DFT (LDA) predicts that orthorhombic InGa2P3 (space group Imm2, orthorhombic) has a computed lowest direct band-gap energy E_dir of 1.219 eV.

rev-vdW-DF2 predicts that monoclinic In4AlPAs4 (space group Cm, monoclinic) (remark: doubtful: the gap is so narrow that the bands may be crossed or inverted) has a computed lowest direct band-gap energy E_dir of 0.058 eV.

DFT (LDA) predicts that tetragonal CdPbS2 (space group P-4m2, tetragonal) has a computed lowest direct band-gap energy E_dir of 1.183 eV.

r²SCAN0 gives spinel sodium tungstate a computed lowest direct band-gap energy E_dir of 7.890 eV.